DFT results

With r²SCAN, we obtain for an In atom (bonded to 4 O; 3.64 Å from the defect) at interstitial H (charge +1; as a hydroxyl; nearest metals Zn at 2.5 Å, Ga at 2.5 Å, In at 2.6 Å, In at 3.4 Å and In at 3.4 Å) in non-crystalline InGaZnO4 (remark: such values missed their lab check, which had only other elements; a learned potential made the glass) a quadrupole coupling constant C_Q of ¹¹⁵In of 194 MHz and a η (EFG) of 0.70.
With r²SCAN + transition-state theory with a kT/h prefactor, we obtain for a threefold-coordinated Si atom with one dangling bond and three Si neighbours, near the interface between HfO2 and Si(001) (0.6 Å into the Si from interface 1, the upper (001) face of Si against HfO2, total charge 0, reaction: Si-H → bare Si + H in a nearby bond) (remark: one path at one site in one model; the same calculation in HSE06 missed its lab check) a decadic logarithm of the forward rate constant in 1/s, corrected for zero-point energy, at 125 °C of -15.1 and a decadic logarithm of the forward rate constant in 1/s, corrected for zero-point energy, at 400 °C of -3.5.
Calculations on Zr on Cu's site at the 1/2⟨110⟩ 60° dislocation in Cu in Fm-3m (Burgers vector 1/2⟨110⟩, line along ⟨110⟩, glide plane (111), one defect per 7.6 Å of line) with PBEsol yield a nearest-neighbor distance of Zr at the dislocation core of 2.58 angstrom, a Loewdin partial charge of the zirconium atom at the dislocation core of -0.51 e, a distance from the dislocation core center to the most stable site of 3.5 angstrom and a percentage excess in Voronoi volume at its preferred site in the pristine core of 5.9 %.
Calculations on H2SO4 attack on an In(OH)2(H2O)-OIn(OH)2(H2O) cluster representing In2O3 with In–O bond rupture in aqueous medium (3 additional explicit water molecules, 1 M preassociated etchant, incoming ligand binds to the metal first) with ωB97M-V/C-PCM//B3LYP-D4 (remark: this method missed its lab check; the change with temperature is unreliable; the metal has fewer neighbors than in many solids, so may react far more easily than its film; the metal may hold too few waters; ωB97M-V's barriers on metals are below measured ones; forms with a further bridge, which can be much lower, were left out) yield a log10 of the pseudo-first-order Eyring rate constant per bond in s⁻¹ at 80 °C and 1 mol/L preassociated etchant of 1.6 and a log10 of the pseudo-first-order Eyring rate constant per bond in s⁻¹ at 160 °C and 1 mol/L preassociated etchant of 3.6.
With rev-vdW-DF2, we obtain for the reaction CH3* + O* → CH2* + OH* on Ni(111) (remark: this method missed its lab check) an E_TS − E_IS, with the reactants adsorbed separately as the initial state of 1.29 eV.
Calculations on surface-bound MoH2 on (001)-oriented, Mo/N-terminated beta-phase Mo2N with optB88-vdW//rev-vdW-DF2 (remark: the same calculation in rev-vdW-DF2 missed its lab check) yield a formation energy with respect to solid Mo and gas-phase H2 of 0.34 eV.
Calculations on the reaction Ir(EtCp)(cod)* → Ir(cod)* + (EtCp)* on Ir(111) precovered with 0.6 (EtCp) per nm² (1.61 nm² cell, cod: 1,5-cyclooctadiene) with rev-vdW-DF2 (remark: a lower path, on which other bonds change too, may exist; the saddle is mainly another motion than the bond's breaking) yield an Ir–C distance in the transition state, breaking bond of 2.18 angstrom, a ν‡ (magnitude of the imaginary frequency, fixed slab) of 54 1/cm, a net Bader charge of the adsorbate at the transition state of 0.28 e and a ZPE correction to the forward barrier of -0.06 eV.
Calculations on an O atom (bonded to 3 Ga; 2.77 Å from the defect) at an O vacancy (charge 0; the missing O was bonded to 1 In and 2 Ga; nearest metals Ga at 1.5 Å, Ga at 1.5 Å, In at 2.3 Å, Ga at 2.7 Å and Ga at 3.5 Å) in amorphous In-Ga-Zn-O (In:Ga:Zn = 2:3:1) with r²SCAN (remark: not checked against measurements; a learned potential made the glass; with the core hole its sign may differ) yield a ΔE_B(O 1s, initial state) with respect to the pristine-film O average of 0.23 eV and an initial-state O 1s core-level binding energy shift relative to the same atom in the defect-free structure of -0.06 eV.